First-principles data

| Formula | Space group | System | Theory | net magnetization [μB/atom] |
|---|---|---|---|---|
| tetragonal Mo4CoPtNi2 | P4/mmm, tetragonal | - | PBEsol | 0.14 |
| bcc Fe | Im-3m | (111) surface, 6.5 Å film | PBE | 2.57 |